According to r²SCAN+rVV10 and r²SCAN, MgGa2Te2Se2 in P1 has a square of the largest thickness-shear coupling factor k of 0.9 %, a maximum e_31,f of 0.14 C/m2 and a maximum harvesting FOM (e_31,f)²/(ε_0ε_r) of 0.22 GPa.
According to HSE06 + spin-orbit coupling, electrons in SrMgGe2O6 in C2/c has a maximum power factor per unit relaxation time (PF/τ) at 300 K of 2.6 ×10¹⁰ W/(m K² s), a maximum power factor per unit relaxation time (PF/τ) at 600 K of 7.2 ×10¹⁰ W/(m K² s) and a maximum power factor per unit relaxation time (PF/τ) at 900 K of 13 ×10¹⁰ W/(m K² s).
At the HSE06 + spin-orbit coupling level, electrons in pyrite-type MgSe2 in Pa-3 shows a maximum power factor per unit relaxation time (PF/τ) at 300 K of 27 ×10¹⁰ W/(m K² s), a maximum power factor per unit relaxation time (PF/τ) at 600 K of 58 ×10¹⁰ W/(m K² s) and a maximum power factor per unit relaxation time (PF/τ) at 900 K of 73 ×10¹⁰ W/(m K² s).
At the DFT-r2SCAN level, Li2B2S5 in Cmcm shows a static dielectric constant of 6.0.
According to DFT-r2SCAN, cubic monocalcium silicate perovskite has a mean longitudinal optical phonon energy of 94 meV.
According to r²SCAN+rVV10 and r²SCAN, BaSrCa2S4 in Imma has a mean longitudinal optical phonon energy of 38 meV.
At the DFT-r2SCAN level, BaAg2ZnF8 in P-1 shows a mean vibrational wavenumber of the Ag sublattice of 145 cm^-1, a mean vibrational wavenumber of the Ba sublattice of 100 cm^-1, a mean vibrational wavenumber of the Zn sublattice of 178 cm^-1 and a mean vibrational wavenumber of the F sublattice of 256 cm^-1.
At the DFT-r2SCAN level, La2N2Se in C2/c (for T = 600 K) shows a 3rd-order/2nd-order force ratio in percent for thermal displacements with classical statistics of 23, a 4ph percentage of the scattering rate of heat-carrying modes of 16 and a wave-like tunneling share of κ_L in percent of 14.
At the r²SCAN+U level, BaNi2(AsO4)2 in R-3 shows a 1D u_rms(Ba) at 298 K of 0.105 Å, a 1D u_rms(Ni) at 298 K of 0.073 Å, a 1D u_rms(As) at 298 K of 0.068 Å and a 1D u_rms(O) at 298 K of 0.090 Å.
At the DFT-r2SCAN level, HfNi5 in F-43m shows a mean force-constant self-term for Hf of 153 N/m and a mean force-constant self-term for Ni of 167 N/m.
At the DFT-r2SCAN level, ZnMoO4 (zinc molybdenum oxide) in P21/c (for T = 300 K) shows a 50% thermal conductivity accumulation frequency of 45 cm^-1 and a 90% thermal conductivity accumulation frequency of 164 cm^-1.
According to DFT-r2SCAN, CuGeAsTe in R3m has a plasma energy ħω_p along a of 2.7 eV and an ω_p (E ∥ c) of 2.3 eV.
According to r²SCAN + spin-orbit coupling, SrNb2O4 in Pbcm has an intrinsic σ/τ along the a axis at 900 K of 0.0023 ×10¹⁸ per Ω m s, an intrinsic electrical conductivity in the b direction divided by the relaxation time at 900 K of 0.0022 ×10¹⁸ per Ω m s and a conductivity-to-relaxation-time ratio (undoped, c direction, 900 K) of 0.0023 ×10¹⁸ per Ω m s.
According to DFT-r2SCAN, WCoP2 in P63/mmc has a pressure coefficient dω/dp of the highest optical phonon of 2.5 cm-1/GPa, a mode Grüneisen parameter of the highest-frequency phonon of 1.43, a minimum Grüneisen coefficient of vibrational modes with wavenumbers of at least 50 cm-1 of 1.36 and a bulk modulus of elasticity of 228 GPa.
At the DFT-HSE06 level, holes in glaserite-type K3HoV2O8 shows a 300 K Seebeck coefficient when doped to 1e+18 carriers per cubic centimeter of 760 μV/K, a 300 K Seebeck coefficient when doped to 1e+19 carriers per cubic centimeter of 562 μV/K, a 300 K Seebeck coefficient when doped to 1e+20 carriers per cubic centimeter of 364 μV/K and a 300 K Seebeck coefficient when doped to 1e+21 carriers per cubic centimeter of 172 μV/K.
At the HSE06 + spin-orbit coupling level, holes in pyrochlore yttrium digermanate in Fd-3m shows a 900 K Seebeck coefficient when doped to 1e+18 carriers per cubic centimeter of 853 μV/K, a 900 K Seebeck coefficient when doped to 1e+19 carriers per cubic centimeter of 655 μV/K, a 900 K Seebeck coefficient when doped to 1e+20 carriers per cubic centimeter of 456 μV/K and a 900 K Seebeck coefficient when doped to 1e+21 carriers per cubic centimeter of 256 μV/K.